An O atom (bonded to 1 In and 2 Ga; 2.91 Å from the defect) at interstitial H (charge +1; as a hydroxyl; nearest metals Ga at 2.4 Å, Ga at 2.5 Å, Ga at 3.2 Å, Ga at 3.2 Å and In at 3.5 Å) in In-Ga-Zn oxide (amorphous, 2:3:1 metal atomic ratio) was studied in HSE06 on r2SCAN geometries (remark: such values missed their lab check; a learned potential made the glass; includes a lasting rearrangement of the glass; the sign means little, as η is near 1), where its NQCC C_Q for ¹⁷O equals 3.29 MHz.
Within LAK on r2SCAN geometries, an O atom (bonded to 4 In; 3.96 Å from the defect) at interstitial H (charge -1; as H on metal; nearest metals Zn at 1.7 Å, In at 2.1 Å, In at 3.0 Å, Zn at 3.3 Å and In at 3.9 Å) in non-crystalline In-Zn oxide of metal composition In:Zn = 2:1 (remark: such values missed their lab check; a learned potential made the glass; usually not the lowest form at this charge) is found to have a NQCC C_Q for ¹⁷O of 2.17 MHz.
An O atom (bonded to 2 In and 2 Zn; 3.05 Å from the defect) at interstitial H (charge +1; as a hydroxyl; nearest metals Zn at 2.3 Å, Zn at 2.4 Å, Zn at 2.6 Å, Zn at 2.6 Å and Zn at 2.6 Å) in amorphous In-Zn oxide (In:Zn = 1:2) was studied in HSE06 on r2SCAN geometries (remark: such values missed their lab check; a learned potential made the glass), where its NQCC C_Q for ¹⁷O equals 5.81 MHz.
Within LAK on r2SCAN geometries, an O atom (bonded to 3 In; 2.71 Å from the defect) at interstitial H (charge -1; as H on metal; nearest metals Ga at 1.6 Å, In at 2.8 Å, In at 3.1 Å, In at 3.3 Å and Ga at 3.3 Å) in In-Ga-Zn oxide (amorphous, 4:1:1 metal atomic ratio) (remark: such values missed their lab check; a learned potential made the glass; usually not the lowest form at this charge) is found to have a NQCC C_Q for ¹⁷O of 5.27 MHz.
Within LAK on r2SCAN geometries, an O atom (bonded to 2 In and 2 Ga; to 2 In and 1 Ga without the defect; 2.59 Å from the defect) at interstitial H (charge -1; as H on metal; nearest metals Ga at 1.8 Å, In at 1.9 Å, Ga at 2.6 Å, In at 2.8 Å and Zn at 3.5 Å) in melt-quenched amorphous InGaZnO₄ (quench rate 3 K/ps) (remark: such values missed their lab check; a learned potential made the glass; usually not the lowest form at this charge; includes a lasting rearrangement of the glass) is found to have a NQCC C_Q for ¹⁷O of -2.32 MHz.
Within r2SCAN, an O atom (bonded to 1 In and 3 Zn; 3.04 Å from the defect) at an O vacancy (charge +2; the missing O was bonded to 2 In and 2 Zn; nearest metals In at 2.4 Å, In at 2.5 Å, Zn at 2.6 Å, Zn at 2.6 Å and Zn at 3.4 Å) in non-crystalline In-Zn oxide of metal composition In:Zn = 1:5 (remark: such values missed their lab check; a learned potential made the glass) is found to have a NQCC C_Q for ¹⁷O of 1.72 MHz and an asymmetry parameter η of the electric field gradient tensor of 0.70.
An O atom (bonded to 3 Ga; 3.08 Å from the defect) at interstitial H (charge -1; as H on metal; nearest metals Ga at 1.6 Å, Ga at 2.1 Å, Ga at 2.5 Å, Ga at 3.0 Å and Ga at 3.7 Å) in non-crystalline Ga-Zn oxide of metal composition Ga:Zn = 5:1 was studied in HSE06 on r2SCAN geometries (remark: such values missed their lab check; a learned potential made the glass; usually not the lowest form at this charge; includes a lasting rearrangement of the glass), where its NQCC C_Q for ¹⁷O equals 6.10 MHz.
An O atom (bonded to 2 In and 1 Zn; to 3 In and 1 Zn without the defect; 2.49 Å from the defect) at an O vacancy (charge +2; the missing O was bonded to 1 In, 2 Ga and 1 Zn; nearest metals In at 2.2 Å, Ga at 2.3 Å, Ga at 2.3 Å, Zn at 2.4 Å and Ga at 3.2 Å) in In-Ga-Zn oxide (amorphous, 1:2:1 metal atomic ratio) was studied in LAK on r2SCAN geometries (remark: such values missed their lab check; a learned potential made the glass; includes a lasting rearrangement of the glass), where its NQCC C_Q for ¹⁷O equals 3.88 MHz.
Within LAK on r2SCAN geometries, an O atom (bonded to 4 Ga; 2.60 Å from the defect) at an O vacancy holding two H (charge 0; as two H on metals; the missing O was bonded to 3 Ga; nearest metals Ga at 1.9 Å, Ga at 1.9 Å, Ga at 2.1 Å, Ga at 3.1 Å and Ga at 3.6 Å) in non-crystalline In-Ga oxide of metal composition In:Ga = 1:5 (remark: such values missed their lab check; a learned potential made the glass) is found to have a NQCC C_Q for ¹⁷O of -4.38 MHz.
An O atom (bonded to 2 Ga and 1 Zn at 1.85 to 1.96 Å) in non-crystalline Ga-Zn oxide of metal composition Ga:Zn = 1:1 (defect-free, quenched sample 4) was studied in LAK on r2SCAN geometries (remark: such values missed their lab check; a learned potential made the glass), where its NQCC C_Q for ¹⁷O equals 5.42 MHz.
Within LAK on r2SCAN geometries, an O atom (bonded to 3 In and 1 Zn at 2.10 to 2.23 Å) in amorphous In-Ga-Zn oxide (In:Ga:Zn = 3:1:1) (defect-free, quenched sample 8) (remark: such values missed their lab check; a learned potential made the glass) is found to have a NQCC C_Q for ¹⁷O of -2.39 MHz.
An O atom (bonded to 3 Ga at 1.79 to 1.95 Å) in amorphous Ga2O3 (defect-free, quenched sample 8) was studied in r2SCAN with semicore states (remark: such values missed their lab check; a learned potential made the glass), where its NQCC C_Q for ¹⁷O equals 5.09 MHz.